Calculated properties

Ga3AlNAs3 (P3m1) by BLYP → D(E) averaged from about 0.2 eV below to about 0.2 eV above EF 0.092 states/eV per atom
La₂Cu₃ZnSn₄ (P-4m2), -0.75% (001) biaxial strain by PBEsol → D(E) averaged from about 0.2 eV below to about 0.2 eV above EF 0.323 states/eV per atom, energy relative to the unstrained structure 0.985 meV atom⁻¹, average in-plane stress (tensile positive) -0.847 GPa
IrPd2 (I4/mmm) by WC → D(E) averaged from about 0.2 eV below to about 0.2 eV above EF 1.742 states/eV per atom, ⟨vF⟩ 3.218 10⁵ m/s
ZrPt₆Cu (P4/mmm), under an applied pressure of 8 GPa by PBEsol+SOC → D(E) averaged from about 0.2 eV below to about 0.2 eV above EF 0.840 states/eV per atom
alpha-CW₂ (P-3m1) by r2SCAN → D(E) averaged from about 0.2 eV below to about 0.2 eV above EF 0.448 states/eV per atom, ⟨vF⟩ 7.173 10⁵ m/s, Voigt–Reuss–Hill shear modulus 166.7 GPa, VRH Young's modulus 428.2 GPa, elastic constant C11 537.2 GPa, elastic constant C12 162.6 GPa [experiment: CW2 (L'3 type, hexagonal, P63/mmc): Young's modulus = 419.72 GPa]
Pd₃CoPtNi₅ (Pm), (001)-plane biaxial strain: +3%, cell clamped out of plane by PBEsol → D(E) averaged from about 0.2 eV below to about 0.2 eV above EF 1.506 states/eV per atom, DOS spin polarization near EF -70.86 %, highest spin moment of any atom 1.935 μB, energy relative to the unstrained structure 31.22 meV atom⁻¹, average in-plane stress (tensile positive) 12.64 GPa
Ti₄VIn₃ (I4/mmm), uniaxial strain ε = +3% along [100] by r²SCAN+SOC → D(E) averaged from about 0.2 eV below to about 0.2 eV above EF 0.569 states/eV per atom, energy relative to the unstrained structure 5.462 meV atom⁻¹, uniaxial stress (tension positive) 3.167 GPa
Cu₄InSn₂Sb (Pmm2) by PBEsol → D(E) averaged from about 0.2 eV below to about 0.2 eV above EF 0.345 states/eV per atom, Voigt–Reuss–Hill shear modulus 33.07 GPa, VRH Young's modulus 88.27 GPa, Poisson's ratio (Hill) 0.334, polycrystalline longitudinal sound velocity 3.954 km s⁻¹, transverse acoustic velocity vT in polycrystalline form 1.972 km s⁻¹
Ti₂TaCu (I4/mmm) by WC → D(E) averaged from about 0.2 eV below to about 0.2 eV above EF 0.879 states/eV per atom
Hf₅Mn₄Cu (P4/mmm) by r2SCAN → D(E) averaged from about 0.2 eV below to about 0.2 eV above EF 0.869 states/eV per atom, DOS spin polarization near EF -45.45 %, highest spin moment of any atom 1.426 μB
VRu₂TiN₄ (P3m1) by r2SCAN (remark: doubtful: the average over energy may be far from the value at the Fermi level itself, and can even change the other way) → D(E) averaged from about 0.2 eV below to about 0.2 eV above EF 0.381 states/eV per atom
CePtPO (P4/nmm), under an applied pressure of 8 GPa by revTPSS → D(E) averaged from about 0.2 eV below to about 0.2 eV above EF 1.077 states/eV per atom